According to DFT-PBEsol, the V_Al (q = 0) defect (site 2 of 6) in Al6P2As3Sb in Pmm2, #25 (24-site supercell) has an average nearest-neighbor outward relaxation at the defect site of -0.141 Å and a maximum displacement of a host atom from its unrelaxed position of 0.200 Å.
At the DFT (r2SCAN) level, the V_Pd (q = 0) defect (next to 4 Au, 4 In and 6 Pd) in In4AuPd5 in P4/mmm, #123 (40-site supercell) shows an average nearest-neighbor outward relaxation at the defect site of -0.054 Å and a maximum displacement of a host atom from its unrelaxed position of 0.126 Å.
At the DFT (r2SCAN) level, the V_Bi (q = 0) defect in BiCuSrS3 in Cmcm, #63 (36-site supercell) shows an average nearest-neighbor outward relaxation at the defect site of 0.036 Å and a maximum displacement of a host atom from its unrelaxed position of 0.332 Å.
At the DFT (r2SCAN) level, the V_Pb (q = 0) defect (site 2 of 2) in Pb3Mg2S5 in C2/m, #12 (40-site supercell) shows an average nearest-neighbor outward relaxation at the defect site of 0.031 Å and a maximum displacement of a host atom from its unrelaxed position of 0.125 Å.
According to DFT (r2SCAN), the V_S (q = 0) defect (site 3 of 3) in Pb5S3SeTe in Imm2, #44 (30-site supercell) has an average nearest-neighbor outward relaxation at the defect site of -0.037 Å and a maximum displacement of a host atom from its unrelaxed position of 0.123 Å.
According to DFT (r2SCAN), the V_Pd (q = 0) defect (11-fold site) in Pd6BaSi4 in P-6m2, #187 (33-site supercell) has an average nearest-neighbor outward relaxation at the defect site of -0.017 Å and a maximum displacement of a host atom from its unrelaxed position of 0.098 Å.
According to DFT (r2SCAN), a neutral Ge vacancy (site 2 of 10) in SnGe5 in P3m1 (48-atom cell) has an average nearest-neighbor outward relaxation at the defect site of -0.137 Å and a maximum displacement of a host atom from its unrelaxed position of 0.344 Å.
According to DFT (r2SCAN), the Ni_Zr (q = 0) defect (next to 5 As, 1 Ni and 4 Pd) in NiPd3Zr3As4 in Pm, #6 (33-site supercell) has an average nearest-neighbor outward relaxation at the defect site of -0.017 Å and a maximum displacement of a host atom from its unrelaxed position of 0.142 Å.
At the DFT (r2SCAN) level, the V_P (q = 0) defect in In3PAs2 in P63mc, #186 (36-site supercell) shows an average nearest-neighbor outward relaxation at the defect site of -0.267 Å and a maximum displacement of a host atom from its unrelaxed position of 0.604 Å.
At the DFT (r2SCAN) level, the Au_Pt (q = 0) defect (site 1 of 2) in Zn10AuPt4 in C2/m, #12 (45-site supercell) shows an average nearest-neighbor outward relaxation at the defect site of 0.076 Å and a maximum displacement of a host atom from its unrelaxed position of 0.084 Å.
At the DFT (r2SCAN) level, the V_Al (q = 0) defect (site 2 of 4) in Al2Ga2N3As in P1, #1 (32-site supercell) shows an average nearest-neighbor outward relaxation at the defect site of 0.304 Å and a maximum displacement of a host atom from its unrelaxed position of 0.869 Å.
At the DFT (r2SCAN) level, a neutral Co-on-Si antisite in Co6BSi2 in P-62m (27-atom cell) shows an average nearest-neighbor outward relaxation at the defect site of -0.004 Å and a maximum displacement of a host atom from its unrelaxed position of 0.240 Å.